Q: What does PBEsol give for magnesium silicide (Mg2Si) [Fm-3m, cubic] (+0.8% uniaxial strain along [111])?
A: The a-axis lattice constant is 6.335 Å, the volumetric mass density is 2.004 g/cm^3, the average nearest-neighbour interatomic distance is 2.738 Å, the minimum first-shell distance around Mg is 2.738 Å, the longest center-to-vertex distance in the Mg coordination polyhedron is 2.757 Å and the mean transverse strain ε_trans is -0.119 %.
As measured, unstrained Mg2Si (fluorite, Fm-3m) has a = 6.39 Å (X-ray powder diffraction) and a density of 1.95 g/cm³ (calculated from lattice constant).

Task: estimate the r²SCAN result for NaN3 [R-3m] (at 6 GPa).
Answer: a-axis lattice constant 3.330 Å, unit-cell parameter c 15.21 Å, volumetric mass density 2.218 g/cm^3, average nearest-neighbour interatomic distance 1.469 Å, minimum first-shell distance around Na 2.355 Å and longest center-to-vertex distance in the Na coordination polyhedron 2.355 Å
When NaN3 (F5_1 type, R-3m) at ambient pressure is measured, a = 3.64, c = 15.2 Å. When NaN3 (F5_1, trigonal, R-3m) at ambient pressure is measured, the density is 1.846 g/cm³.

Task: estimate the PBEsol result for zinc-blende gallium phosphide [F-43m, cubic].
Answer: a-axis lattice constant 5.436 Å, volumetric mass density 4.164 g/cm^3, average nearest-neighbour interatomic distance 2.354 Å and average distance from Ga to its 4 nearest neighbors 2.354 Å
As measured, it has a = 5.45 Å (zincblende, table headed low temperature) and a density of 4.13 g/cm³ (zincblende, 300 K).

Q: What does PBEsol give for CsCl-type AuZn?
A: The a-axis lattice constant is 3.130 Å, the volumetric mass density is 14.21 g/cm^3 and the average nearest-neighbour interatomic distance is 2.710 Å.
Experimentally, it has a = 3.157 Å (CsCl type).